compound	symmetry	case	functional	remark	result	measured
BaHg	Pm-3m	-	DFT (r2SCAN)	-	lattice parameter a 4.157 Å	a = 4.125 Å (CsCl type)
AlTa	Cmmm	(010) surface, 19.0 Å slab	DFT-PBE	-	work function φ 4.10 eV	-
NbTa₃O₁₀	Amm2	-	SCAN	doubtful: it includes the strain energy of another functional's geometry	ΔHf -2.97 eV atom⁻¹	-
MgCaF₄	P4/mmm	Na_Ca defect, 1 in every 4 substituted	DFT-PBEsol	-	ΔE_sub 6.71 eV	-
NbTaC₂	R3̄m	-	DFT-PBEsol	-	lattice parameter a 3.143 Å; length of lattice vector c 15.40 Å	-
RbTlTe	Pnma	(010) surface, 5.1 Å film	BLYP+D3(BJ)	doubtful: it includes the strain energy of another functional's geometry	γ_surf 0.36 J/m²	-
Ag	Fm-3m	(001) surface, 10.1 Å film	EAM (force field)	-	γ_surf 0.70 J/m²	Ag (Fm-3m): mean surface energy = 1.14 J/m² (crystal-vapour)
GeNiSi	F-43m	(110) surface, 9.8 Å film	DFT-PBE	-	γ_surf 0.92 J/m²	-
pyrite-type NiAs₂	-	neutral V_As defect, 24-atom simulation cell, As-rich chemical potentials	DFT-PBEsol	doubtful: it includes the strain energy of another functional's geometry	ΔEf 2.38 eV	-
Ga₂InScO₆	P3̄m1	(101̄0) surface, 8.6 Å slab	PBE+rVV10L	-	ionization energy 6.36 eV	-
Be2SeS	P-4m2	-	PET-OMAD-S (machine-learned potential)	-	largest normal-mode wavenumber at the simulation cell's Brillouin-zone center 629.6 cm⁻¹; mixing energy relative to BeSe and BeS in the F4̄3m structure 15.09 meV/atom	-
AlIn₃P₄	P3m1	(112̄0) surface, 8.1 Å slab	RPBE	-	ionization energy 5.28 eV	-
L10 NiFe	P4/mmm	(110) surface, 10.5 Å film	DFT-PBEsol	-	DOS near EF (about ±0.2 eV) 0.870 states/eV per atom; maximum atom-resolved spin moment 2.921 Bohr magnetons	-
CuInS2	P3m1	(11-20) surface, 5.9 Å film	DFT-PBE	-	ionization energy 5.04 eV	CuInS2 (I-42d): ionisation energy = 5.05 eV
tetragonal rutile SnO₂	-	(001) surface, 8.1 Å slab	HSEsol	-	theoretical band gap 1.93 eV	SnO2 (P42/mnm): band gap = 3.5 eV (n-type electrode)
low cristobalite (SiO₂)	-	(100) surface, 7.6 Å slab	HSE06@PBE	-	ionization energy 9.39 eV	SiO2 (amorphous): ionisation energy = 9.4 eV
CuSr₂O₃	Immm	(001) surface, 19.1 Å slab	PBE+D3	-	work function φ 2.06 eV	-
TiNi₄SiO₈	F4̄3m	-	PBE+U	-	maximum atom-resolved spin moment 1.788 Bohr magnetons	-
W₂Ti	Fmmm	-	DFT-PBEsol	-	lattice parameter a 3.139 Å; length of lattice vector b 4.491 Å; length of lattice vector c 13.34 Å; mass density 14.67 g/cm³; mean distance to the closest neighbouring atom 2.711 Å; shortest nearest-neighbor distance 2.700 Å	-
Pb₄TeS₃	Pm3̄m	-	PET-OMat-S (machine-learned potential)	-	polycrystalline shear modulus in the Voigt-Reuss-Hill approximation 24.02 GPa; Hill-averaged Young's modulus 61.60 GPa; νH 0.282; polycrystalline longitudinal elastic wave velocity vl 3.263 km/s; transverse wave speed cT in a polycrystalline solid 1.798 km/s; Debye temperature from elastic constants 193.3 K	-
PdHfO3	R-3	(11-20) surface, 11.0 Å film	DFT (r2SCAN)	doubtful: the cells may differ in a second way, such as a distortion that only some of them made, so their differences needn't come from the stated change	theoretical direct band gap 0.845 eV	-
Zn₄AuY	P6/mmm	(112̄0) surface, 4.4 Å slab	DFT-PBE	doubtful	DOS near EF (about ±0.2 eV) 0.631 states/eV per atom	-
chalcopyrite CuInSe2	I-42d	(110) surface, 4.1 Å film	hybrid DFT (HSE06)	-	theoretical band gap 2.15 eV	bulk CuInSe2 (I-42d): band gap = 1.04 eV (298 K)
ZnMgO₂	P4/mmm	(110) surface, 12.7 Å slab	hybrid DFT (HSE06)	-	ionization energy 5.48 eV	-